Relaxed structures from a DFT study of interstitial O near the interface of amorphous HfO2 on amorphous Al2O3

They can include metastable forms and reference structures, such as a clean host or a free molecule. Learned potentials proposed many of the starting structures, and made any amorphous part.

A periodic cell (Al52Hf40O159, charge +2), relaxed in r2SCAN:
251
Lattice="11 0 0 0 11 0 0 0 23.3476" pbc="T T T"
Al 7.811 5.671 0.018
Al 3.295 7.048 0.148
O 0.784 4.449 0.18
Hf 0.059 6.481 0.285
Hf 1.171 9.427 0.356
Hf 4.721 2.26 0.516
O 2.432 0.066 0.56
O 9.688 3.021 0.559
O 3.792 5.353 0.555
O 7.146 7.202 0.635
Hf 8.148 1.827 0.84
O 10.036 8.179 1.144
Hf 8.054 8.902 1.082
Hf 4.5 9.95 1.088
O 1.741 7.521 1.214
O 4.431 7.74 1.428
O 8.577 10.952 1.438
O 7.47 4.907 1.607
O 1.016 1.889 1.695
O 6.311 9.752 1.841
Hf 5.365 5.762 1.925
O 4.391 1.042 2.023
O 5.06 3.679 2.003
O 10.179 5.57 2.007
Hf 0.077 3.705 2.189
O 0.856 9.824 2.344
O 7.009 1.707 2.607
Hf 2.324 0.66 2.787
O 3.42 9.859 2.768
O 1.651 4.39 3.051
Hf 2.856 7.926 3.175
Hf 10.608 8.351 3.163
O 8.436 9.013 3.173
Hf 8.439 5.221 3.363
O 3.882 6.212 3.379
Hf 7.366 10.851 3.4
O 6.593 6.408 3.508
O 9.543 3.435 3.559
Hf 5.285 2.564 3.724
O 1.097 7.179 3.739
O 3.448 1.797 4.126
O 9.399 6.933 4.17
O 1.226 0.807 4.445
O 7.079 3.919 4.359
O 8.95 0.525 4.488
O 4.523 4.183 4.626
Hf 2.61 5.041 4.632
Hf 7.457 7.894 4.75
O 6.328 9.694 4.725
O 10.736 9.139 4.999
Hf 8.385 2.472 5.083
O 3.178 8.353 5.084
O 6.454 1.493 5.163
Hf 10.734 0.084 5.509
O 1.835 3.435 5.551
Hf 5.754 5.499 5.646
O 7.766 5.993 5.733
O 5.726 7.508 5.861
Hf 4.629 9.236 6.046
O 4.152 0.199 6.053
Hf 2.602 1.569 6.09
O 10.089 5.076 6.122
O 1.399 6.021 6.053
Hf 10.574 7.15 6.076
O 10.267 2.05 6.202
O 8.542 8.583 6.235
O 3.87 5.58 6.691
O 1.399 10.987 6.829
O 4.269 2.743 6.88
O 8.107 3.163 6.918
Hf 0.635 4.096 7.037
Hf 5.605 1.205 7.222
O 0.921 8.188 7.316
O 9.882 10.608 7.425
O 6.321 4.989 7.539
Hf 8.446 5.099 7.503
O 7.687 0.82 7.566
Hf 7.911 9.825 7.596
Hf 2.561 6.934 7.679
O 5.865 10.076 7.672
O 1.612 2.403 7.837
O 9.611 6.913 7.849
O 3.718 8.656 7.878
Hf 9.396 1.792 8.108
O 10.059 3.803 8.425
Hf 4.683 4.128 8.375
O 1.514 5.295 8.407
Hf 0.639 9.922 8.365
O 3.877 0.763 8.632
O 5.882 2.494 8.835
O 4.055 5.964 9.31
O 10.984 0.82 9.364
O 8.385 9.236 9.377
Hf 4.317 9.911 9.438
Hf 2.229 1.643 9.606
O 8.376 5.492 9.554
O 3.192 3.521 9.696
O 2.13 10.337 9.745
O 2.039 7.309 9.864
Hf 9.41 7.337 9.865
O 10.956 8.716 9.928
O 8.835 2.204 10.013
O 5.833 8.468 10.034
Hf 2.153 5.253 10.318
O 5.898 0.006 10.372
O 0.755 3.808 10.549
Hf 9.574 4.069 10.539
Hf 5.574 2.016 10.789
O 5.581 4.06 10.877
Hf 4.667 7.079 10.887
O 10.521 6.074 11.014
Hf 7.264 9.658 11.078
O 3.736 1.453 11.218
O 3.638 8.851 11.17
Hf 10.207 0.852 11.283
Hf 1.52 8.894 11.322
O 8.408 7.915 11.52
O 1.293 1.467 11.567
O 8.287 0.282 11.781
O 3.207 6.04 11.98
O 10.171 2.694 12.139
O 8.286 4.465 12.098
Al 6.547 4.741 12.117
O 6.209 6.5 12.079
O 0.003 10.137 12.096
Al 0.873 3.191 12.209
O 6.491 2.094 12.642
Al 2.747 1.244 12.691
Al 10.738 6.322 12.766
O 1.113 7.496 12.825
Al 7.526 7.373 12.994
O 6.818 9.123 13.003
O 0.652 4.822 13.069
O 2.167 10.466 13.195
Al 8.148 1.357 13.319
O 2.292 2.987 13.278
O 9.086 6.385 13.609
Al 2.732 6.706 13.588
O 4.202 0.742 13.72
O 9.819 0.714 13.726
Al 0.363 10.681 13.842
O 6.604 4.582 13.91
Al 8.396 4.561 14.009
O 3.583 8.249 13.983
Al 5.654 1.599 14.141
O 8.663 2.826 14.315
Al 3.594 10.058 14.274
O 7.024 0.516 14.518
O 4.382 5.886 14.459
Al 1.56 4.211 14.596
O 0.936 1.273 14.731
Al 6.853 9.753 14.664
O 6.772 7.329 14.754
Al 10.267 2.147 14.882
O 1.952 5.97 15.042
Al 4.924 7.546 14.983
Al 5.356 4.607 15.127
O 10.895 9.68 15.231
O 10.902 3.848 15.339
O 5.197 9.554 15.315
O 5.257 2.783 15.417
O 8.27 9.207 15.585
Al 2.314 1.485 15.777
O 2.558 3.355 15.823
O 8.485 5.213 15.828
O 3.082 10.834 15.827
Al 8.256 7.335 15.865
O 10.027 7.107 16.231
O 9.765 1.251 16.331
Al 9.38 10.453 16.305
Al 10.314 5.223 16.43
Al 0.1 8.488 16.521
O 4.276 7.361 16.647
Al 2.405 6.397 16.767
O 5.848 4.92 16.869
Al 4.379 10.345 17.006
Al 5.573 2.399 17.169
O 1.685 8.033 17.213
Al 7.612 4.734 17.316
O 0.84 5.563 17.309
O 7.301 2.904 17.358
O 8.035 0.039 17.537
O 5.385 0.718 17.47
O 2.365 1.712 17.482
Al 8.58 1.701 17.521
O 7.37 7.172 17.453
Al 2.557 3.533 17.625
O 10.333 9.698 17.635
Al 5.617 7.618 17.774
O 3.239 5.245 17.869
O 9.739 4.441 17.997
O 5.489 9.329 18.01
O 4.394 3.17 18.357
Al 4.916 4.988 18.441
O 3.023 10.22 18.417
Al 6.812 10.37 18.586
Al 2.139 8.738 18.776
Al 2.311 0.745 18.866
O 1.301 3.598 18.914
Al 0.248 5.07 18.954
O 9.152 2.075 19.115
O 7.683 5.164 19.06
O 5.34 6.588 19.146
Al 8.023 7.059 19.234
Al 10.601 10.384 19.236
O 0.637 0.806 19.391
O 7.651 8.972 19.401
Al 8.879 3.863 19.572
O 9.722 6.96 19.55
O 0.675 9.058 19.721
O 1.085 6.239 20.008
O 3.048 7.838 19.962
O 6.729 0.484 20.082
O 2.717 1.943 20.109
Al 0.797 2.468 20.203
O 5.354 4.423 20.23
Al 3.986 3.174 20.313
O 9.432 10.8 20.449
Al 8.302 1.318 20.523
O 10.425 4.005 20.54
Al 0.015 7.587 20.492
O 7.874 3.082 20.847
Al 2.667 6.212 20.794
Al 5.792 6.074 20.933
O 7.227 7.104 20.93
O 2.97 4.439 21.12
Al 7.202 8.841 21.087
O 2.869 10.21 21.102
O 5.521 9.496 21.247
Al 3.996 8.601 21.259
O 3.49 0.323 21.362
Al 5.442 0.389 21.35
O 5.078 2.237 21.397
Al 6.405 3.49 21.633
O 4.371 6.877 21.733
O 0.532 2.332 21.966
O 0.124 8.052 22.211
Al 9.49 10.653 22.204
O 8.453 1.062 22.314
O 6.488 5.109 22.334
Al 10.41 3.792 22.415
O 8.264 9.36 22.42
O 1.981 6.28 22.457
O 9.473 5.459 22.698
Al 2.532 4.48 22.923
O 3.22 8.839 22.916
O 0.053 10.9 22.94
O 5.304 0.334 23.111
O 2.867 2.721 23.247
Al 1.382 1.471 23.316
O 6.612 2.735 23.289

A periodic cell (Al52Hf40O159, charge +2), relaxed in r2SCAN:
251
Lattice="11 0 0 0 11 0 0 0 23.3476" pbc="T T T"
O 0.78 4.468 0.145
Al 7.829 5.707 0.053
Al 3.31 7.095 0.068
Hf 0.074 6.511 0.3
Hf 1.191 9.46 0.353
O 2.422 0.114 0.524
Hf 4.672 2.282 0.476
O 9.656 3.065 0.55
O 3.793 5.377 0.491
O 7.166 7.238 0.645
Hf 8.119 1.873 0.861
Hf 4.514 9.976 1.043
Hf 8.068 8.934 1.099
O 1.769 7.554 1.161
O 10.058 8.208 1.157
O 4.435 7.774 1.358
O 8.582 10.991 1.417
O 0.991 1.912 1.64
O 7.469 4.92 1.617
O 6.313 9.783 1.847
Hf 5.341 5.783 1.899
O 4.361 1.102 2.01
O 5.031 3.712 1.982
O 10.189 5.593 2.008
Hf 0.074 3.722 2.188
O 0.874 9.842 2.342
O 6.999 1.732 2.616
O 3.419 9.901 2.701
Hf 2.312 0.697 2.754
O 1.641 4.391 3.057
Hf 2.871 7.963 3.113
Hf 10.625 8.36 3.173
O 8.441 9.043 3.178
O 3.874 6.238 3.332
Hf 8.423 5.233 3.369
Hf 7.356 10.876 3.408
O 6.583 6.436 3.495
O 9.533 3.446 3.55
Hf 5.26 2.6 3.701
O 1.13 7.183 3.688
O 3.444 1.811 4.132
O 9.395 6.946 4.173
O 1.214 0.861 4.427
O 7.074 3.941 4.356
O 8.945 0.556 4.484
O 4.497 4.205 4.631
Hf 2.587 5.121 4.637
Hf 7.435 7.909 4.739
O 6.338 9.731 4.744
O 3.173 8.456 5.003
O 10.744 9.162 4.993
Hf 8.366 2.496 5.085
O 6.438 1.522 5.153
Hf 10.736 0.112 5.49
O 1.865 3.486 5.572
Hf 5.69 5.532 5.671
O 7.723 6.026 5.756
O 5.729 7.561 5.861
O 1.292 6.036 6.039
Hf 4.607 9.258 6.037
O 4.158 0.24 6.057
Hf 2.607 1.608 6.096
O 10.016 5.062 6.125
Hf 10.487 7.159 6.088
O 10.253 2.081 6.209
O 8.557 8.58 6.223
O 3.785 5.824 6.492
O 1.396 0.011 6.815
O 8.055 3.161 6.935
O 4.313 2.8 6.996
Hf 0.598 4.106 7.019
Hf 5.616 1.217 7.2
O 0.873 8.198 7.306
O 9.871 10.615 7.407
O 7.691 0.808 7.521
Hf 8.392 5.097 7.505
O 6.248 5.007 7.551
Hf 2.505 6.947 7.646
Hf 7.898 9.819 7.579
O 5.853 10.086 7.684
O 1.584 2.413 7.831
O 9.563 6.902 7.864
O 3.677 8.674 7.852
Hf 9.379 1.796 8.105
Hf 0.617 9.932 8.341
O 10.028 3.805 8.432
O 1.492 5.302 8.39
O 3.854 0.754 8.618
Hf 4.827 4.026 8.62
O 5.962 2.364 8.93
O 4.091 5.899 9.325
O 10.959 0.819 9.357
O 8.364 9.241 9.371
Hf 4.285 9.907 9.415
Hf 2.229 1.637 9.577
O 8.339 5.476 9.564
O 3.139 3.514 9.707
O 2.105 10.333 9.729
O 2.115 7.302 9.88
Hf 9.39 7.34 9.86
O 10.936 8.719 9.908
O 8.818 2.195 10.022
O 5.802 8.447 10.03
Hf 2.144 5.255 10.293
O 5.873 10.949 10.393
Hf 9.544 4.066 10.537
O 0.703 3.847 10.559
O 5.604 3.987 10.824
Hf 5.649 1.898 10.883
Hf 4.577 7.107 10.874
O 10.476 6.091 11.025
Hf 7.248 9.62 11.076
O 3.759 1.465 11.196
O 3.617 8.909 11.196
Hf 10.205 0.836 11.269
Hf 1.506 8.879 11.278
O 1.301 1.476 11.538
O 8.355 7.88 11.508
O 8.277 0.262 11.795
O 3.176 6.023 12.014
O 8.246 4.46 12.114
Al 6.498 4.731 12.106
O 6.135 6.48 12.076
O 0.016 10.148 12.106
O 10.157 2.66 12.157
Al 0.854 3.186 12.192
Al 2.764 1.25 12.665
O 6.528 2.085 12.716
Al 10.699 6.336 12.768
O 1.081 7.509 12.824
Al 7.471 7.349 12.982
O 6.806 9.107 13.014
O 0.6 4.824 13.07
O 2.175 10.511 13.234
O 2.283 2.996 13.256
Al 8.165 1.315 13.355
O 4.27 0.725 13.643
O 9.042 6.405 13.627
Al 2.681 6.745 13.585
O 9.812 0.673 13.794
O 6.545 4.548 13.912
Al 0.388 10.686 13.855
Al 8.345 4.528 14.004
O 3.564 8.265 14.016
Al 5.682 1.563 14.205
O 8.659 2.804 14.346
Al 3.613 10.1 14.278
Al 1.535 4.25 14.545
O 4.353 5.866 14.523
O 7.044 0.469 14.563
O 0.947 1.295 14.748
Al 6.857 9.701 14.687
O 6.746 7.342 14.765
Al 10.277 2.132 14.891
O 1.907 6.012 15.047
Al 4.898 7.526 14.999
Al 5.316 4.56 15.165
O 10.932 9.661 15.243
O 10.896 3.831 15.34
O 5.19 9.539 15.357
O 5.275 2.724 15.5
O 8.285 9.191 15.624
O 3.188 0.004 15.815
Al 2.344 1.607 15.761
O 2.533 3.455 15.784
O 8.458 5.201 15.805
Al 8.265 7.294 15.841
O 10.05 7.04 16.252
Al 9.411 10.448 16.318
O 9.835 1.257 16.384
Al 10.302 5.177 16.419
Al 0.107 8.439 16.506
O 4.247 7.337 16.675
Al 2.491 6.382 16.757
O 5.852 4.872 16.892
Al 4.407 10.351 17.013
Al 5.633 2.364 17.27
Al 7.622 4.742 17.321
O 0.895 5.332 17.311
O 1.649 7.929 17.251
O 7.369 7.159 17.444
O 5.503 0.655 17.51
O 2.251 1.898 17.477
O 7.385 2.89 17.484
Al 2.075 3.758 17.55
Al 8.706 1.73 17.607
O 10.332 9.622 17.631
O 8.148 0.073 17.655
Al 5.603 7.587 17.801
O 3.234 5.163 17.893
O 9.643 4.46 17.983
O 5.481 9.299 18.058
O 2.911 10.23 18.253
O 4.567 3.091 18.512
Al 4.917 4.913 18.478
Al 6.815 10.384 18.58
Al 2.186 0.744 18.704
Al 2.121 8.745 18.76
O 1.081 3.551 19.04
Al 0.117 5.144 19.056
O 7.615 5.217 19.062
O 9.361 2.137 19.241
O 5.287 6.553 19.154
Al 8.073 7.071 19.208
Al 10.541 10.322 19.231
O 0.562 0.769 19.302
O 7.731 8.97 19.39
O 9.808 6.851 19.498
Al 8.738 3.945 19.602
O 0.67 9.066 19.74
O 1.165 6.288 19.941
Al 0.149 2.421 20.029
O 3.08 7.978 19.983
O 6.751 0.457 20.092
O 2.901 1.658 20.079
Al 4.038 3.16 20.305
O 5.368 4.452 20.324
Al 0.061 7.577 20.503
O 9.435 10.829 20.474
Al 8.27 1.304 20.561
O 10.229 4.164 20.575
O 7.74 3.029 20.746
Al 2.745 6.26 20.756
O 3.865 10.719 20.804
Al 5.819 6.108 20.948
O 7.298 7.088 20.893
O 2.977 4.438 21.045
O 2.805 0.632 21.096
Al 7.316 8.816 21.103
Al 4.056 8.734 21.26
Al 5.482 0.353 21.377
O 5.051 2.217 21.436
O 5.69 9.419 21.405
Al 6.363 3.519 21.66
O 4.384 6.934 21.707
O 0.384 2.349 21.837
O 0.113 8.059 22.205
Al 9.499 10.696 22.242
O 8.437 1.092 22.328
O 6.533 5.145 22.35
Al 10.383 3.853 22.428
O 1.991 6.295 22.397
O 8.362 9.347 22.434
O 9.476 5.52 22.726
Al 2.521 4.506 22.849
O 3.17 8.918 22.82
O 0.082 10.944 22.913
O 5.302 0.379 23.126
Al 1.319 1.496 23.235
O 2.81 2.736 23.163
O 6.589 2.773 23.3

A periodic cell (Al52Hf40O159, charge +1, net moment 1 μB), relaxed in r2SCAN:
251
Lattice="11 0 0 0 11 0 0 0 23.3476" pbc="T T T"
Al 3.31 7.114 0.096
O 0.783 4.488 0.166
Hf 0.066 6.523 0.271
Hf 1.217 9.474 0.348
Hf 4.699 2.277 0.498
O 3.78 5.408 0.542
O 2.454 0.126 0.553
O 9.671 3.053 0.553
O 7.178 7.243 0.591
Hf 8.144 1.845 0.833
Hf 4.528 9.97 1.044
Hf 8.088 8.925 1.103
O 1.764 7.572 1.183
O 10.07 8.2 1.163
O 4.449 7.783 1.38
O 8.595 10.98 1.452
O 7.475 4.942 1.59
O 1.026 1.922 1.678
O 6.332 9.782 1.837
Hf 5.361 5.787 1.898
O 4.402 1.109 2.042
O 5.059 3.721 1.986
O 10.188 5.602 2
Hf 0.09 3.738 2.182
O 0.89 9.849 2.345
O 7.029 1.74 2.611
O 3.444 9.904 2.713
Hf 2.341 0.7 2.782
O 1.651 4.408 3.064
Hf 2.891 7.968 3.124
Hf 10.654 8.353 3.169
O 8.462 9.038 3.181
Hf 8.441 5.247 3.341
O 3.904 6.25 3.357
Hf 7.386 10.882 3.394
O 6.611 6.454 3.482
O 9.553 3.465 3.551
Hf 5.282 2.603 3.705
O 1.155 7.181 3.71
O 3.461 1.824 4.15
O 9.418 6.949 4.176
O 7.092 3.955 4.344
O 1.24 0.851 4.449
O 8.963 0.559 4.49
O 4.514 4.208 4.633
Hf 2.605 5.127 4.642
Hf 7.459 7.919 4.741
O 6.355 9.739 4.735
O 3.189 8.471 5.013
O 10.765 9.161 4.994
Hf 8.389 2.507 5.077
O 6.454 1.539 5.158
Hf 10.754 0.11 5.503
O 1.879 3.494 5.581
Hf 5.711 5.54 5.661
O 7.739 6.039 5.754
O 5.744 7.569 5.855
Hf 4.63 9.272 6.038
O 4.169 0.248 6.067
Hf 2.62 1.619 6.121
O 10.044 5.083 6.131
O 1.324 6.046 6.053
Hf 10.523 7.175 6.094
O 10.271 2.084 6.201
O 8.572 8.598 6.224
O 3.809 5.822 6.502
O 1.406 0.019 6.838
O 8.081 3.177 6.924
O 4.321 2.805 6.988
Hf 0.619 4.128 7.03
Hf 5.635 1.23 7.197
O 0.904 8.206 7.321
O 9.888 10.62 7.417
O 7.713 0.821 7.515
O 6.27 5.011 7.538
Hf 8.414 5.113 7.499
Hf 7.913 9.831 7.583
Hf 2.545 6.955 7.664
O 5.87 10.108 7.681
O 1.583 2.43 7.844
O 9.584 6.925 7.863
O 3.696 8.693 7.853
Hf 9.404 1.801 8.102
O 10.047 3.814 8.427
O 1.483 5.339 8.411
Hf 0.629 9.934 8.368
O 3.848 0.786 8.635
Hf 4.84 4.043 8.605
O 5.975 2.374 8.913
O 4.095 5.911 9.296
O 10.968 0.824 9.372
O 8.377 9.25 9.376
Hf 4.273 9.936 9.424
O 8.355 5.494 9.548
Hf 2.204 1.656 9.607
O 3.16 3.521 9.697
O 2.109 10.353 9.745
O 2.199 7.323 9.922
Hf 9.406 7.345 9.87
O 10.97 8.696 9.922
O 8.83 2.199 10.005
O 5.786 8.467 10.014
Hf 2.162 5.25 10.302
O 5.856 10.966 10.394
Hf 9.562 4.072 10.526
O 0.746 3.821 10.556
O 5.602 4.006 10.781
Hf 5.605 1.916 10.865
Hf 4.534 7.143 10.857
O 10.503 6.073 11.015
Hf 7.233 9.623 11.069
O 3.725 1.482 11.227
O 3.628 8.962 11.227
Hf 10.174 0.857 11.291
Hf 1.512 8.904 11.338
O 8.358 7.889 11.506
O 1.275 1.47 11.572
O 8.23 0.288 11.772
O 3.198 5.985 12.01
O 6.124 6.508 12.028
O 10.149 2.706 12.128
O 8.235 4.456 12.057
Al 6.499 4.764 12.053
O 10.972 10.136 12.098
Al 0.854 3.194 12.214
Al 2.733 1.24 12.703
O 6.466 2.105 12.694
Al 10.723 6.31 12.768
O 1.099 7.483 12.823
Al 7.458 7.349 12.977
O 6.795 9.113 13.002
O 0.619 4.806 13.089
O 2.125 10.484 13.209
Al 8.114 1.35 13.328
O 2.253 2.962 13.311
O 9.049 6.364 13.578
Al 2.724 6.673 13.609
O 4.219 0.697 13.677
O 9.795 0.728 13.7
O 6.561 4.611 13.854
Al 0.332 10.687 13.851
Al 8.352 4.562 13.968
O 3.533 8.243 14.003
Al 5.62 1.583 14.186
O 8.625 2.832 14.302
Al 3.562 10.057 14.273
O 7.005 0.505 14.532
O 4.35 5.907 14.493
Al 1.522 4.17 14.624
O 6.732 7.316 14.747
Al 6.817 9.742 14.664
O 0.872 1.256 14.802
Al 10.219 2.143 14.894
Al 4.884 7.569 15.017
Al 5.354 4.637 15.116
O 1.922 5.93 15.052
O 10.845 9.668 15.222
O 10.853 3.834 15.344
O 5.169 9.534 15.323
O 5.216 2.829 15.389
O 8.226 9.193 15.586
O 8.429 5.216 15.798
O 3.051 10.841 15.803
Al 2.226 1.44 15.894
O 2.47 3.302 15.886
Al 8.209 7.319 15.861
O 9.981 7.104 16.207
O 9.667 1.227 16.314
Al 9.336 10.427 16.308
Al 10.263 5.213 16.412
Al 0.066 8.474 16.512
O 4.278 7.388 16.689
Al 2.326 6.364 16.78
O 5.837 4.911 16.874
Al 4.337 10.357 17.026
Al 5.504 2.434 17.148
O 1.647 8.011 17.204
O 5.297 0.767 17.345
O 7.25 2.878 17.341
Al 7.617 4.685 17.308
O 0.757 5.588 17.31
Al 8.502 1.662 17.527
O 7.358 7.187 17.474
O 2.366 1.674 17.601
O 10.302 9.683 17.63
O 8.007 10.986 17.579
Al 2.513 3.505 17.681
Al 5.608 7.641 17.812
O 3.206 5.24 17.858
O 9.649 4.422 17.951
O 5.506 9.361 18.071
O 2.959 10.198 18.306
O 4.362 3.188 18.389
Al 4.89 4.999 18.438
Al 6.896 10.256 18.691
Al 2.132 8.738 18.755
O 1.215 3.661 18.904
Al 2.313 0.683 19.023
Al 0.163 5.16 18.971
O 9.095 2.067 19.106
O 7.646 5.138 19.053
O 5.319 6.589 19.174
Al 8.06 6.981 19.231
Al 10.592 10.416 19.212
O 0.573 0.86 19.363
O 9.792 6.828 19.506
O 7.738 8.879 19.477
Al 8.841 3.842 19.564
O 0.657 9.08 19.7
O 1.149 6.298 19.964
O 3.074 7.962 20.005
O 6.738 0.434 20.093
O 2.618 2.058 20.168
Al 0.744 2.512 20.174
O 5.37 4.413 20.247
Al 3.974 3.196 20.338
O 9.426 10.803 20.44
Al 8.284 1.305 20.535
O 10.372 4.051 20.526
Al 0.038 7.597 20.472
O 2.584 0.006 20.843
Al 2.711 6.297 20.791
O 3.899 10.546 20.768
O 7.859 3.068 20.864
O 7.315 6.987 20.949
Al 5.793 6.065 20.953
O 3.002 4.514 21.111
Al 7.347 8.716 21.191
Al 4.104 8.705 21.265
Al 5.458 0.325 21.367
O 5.051 2.19 21.366
O 5.75 9.376 21.49
Al 6.379 3.477 21.629
O 4.389 6.922 21.729
O 0.486 2.377 21.952
O 0.109 8.072 22.187
Al 9.54 10.668 22.192
O 8.447 1.037 22.322
Al 10.393 3.829 22.411
O 6.448 5.093 22.371
O 1.979 6.326 22.438
O 8.43 9.309 22.451
O 9.474 5.492 22.693
O 3.194 8.916 22.836
Al 2.53 4.534 22.9
O 0.093 10.942 22.925
O 5.266 0.379 23.113
O 2.856 2.764 23.207
Al 1.377 1.506 23.285
O 6.596 2.728 23.28
Al 7.807 5.694 23.341
